Computed values

formula; symmetry; case; functional; result
Ga4N3As; #156; +1.5% uniaxial strain along [1-100]; LDA; "a 3.341 angstrom; lattice parameter c 11.24 angstrom; mass density 6.101 g/cm³; average nearest-neighbor distance ⟨dNN⟩ 1.993 angstrom; shortest bond length from As to its first coordination sphere 2.296 angstrom; d_max from As to its first coordination shell 2.459 angstrom"
Sr2Fe2O5; #123; no spin; PBE; "a 5.324 angstrom; lattice parameter c 3.848 angstrom; mass density 5.586 g/cm³; average nearest-neighbor distance ⟨dNN⟩ 2.039 angstrom"
SnSi4C5; #160; -; PBE; "a 3.194 angstrom; lattice parameter c 39.41 angstrom; mass density 4.164 g/cm³; average nearest-neighbor distance ⟨dNN⟩ 1.910 angstrom; shortest bond length from C to its first coordination sphere 1.850 angstrom; d_max from C to its first coordination shell 2.066 angstrom"
SnPbSi4Ge6; #6; -1.5% biaxial strain in the (010) plane; r2SCAN; "a 5.692 angstrom; b-axis lattice constant 4.105 angstrom; lattice parameter c 12.01 angstrom; mass density 5.173 g/cm³; average nearest-neighbor distance ⟨dNN⟩ 2.403 angstrom; shortest bond length from Ge to its first coordination sphere 2.376 angstrom"